Within HSE06, a 2Si+1Ga-backed N dangling-bond trap near Si₃N₄ on polar-face Al₀.₂₅Ga₀.₇₅N (1.4 Å into the amorphous Si3N4 from interface 1, the metal face, (0001), of Al0.25Ga0.75N against Si3N4) (remark: one site in one model; the carrier is trapped on other atoms nearby; this method missed its lab check) is found to have a transition level above valence band of Al0.25Ga0.75N (0/-1) of 1.43 eV. Within HSE06, a three-N-backbonded Ga dangling bond plus NH₂ near the interface between SiO₂ and the polar faces of Al₀.₂₅Ga₀.₇₅N (0.6 Å into the Al0.25Ga0.75N from interface 1, the metal face, (0001), of Al0.25Ga0.75N against SiO2) (remark: one site in one model; a metastable level; a lower structure may be missing; the passivant also bonds to other atoms; its depth differs with its charge; this method missed its lab check) is found to have a transition level above valence band of Al0.25Ga0.75N (+2/+1) of 0.95 eV and a transition level above valence band of Al0.25Ga0.75N (+1/0) of 0.35 eV.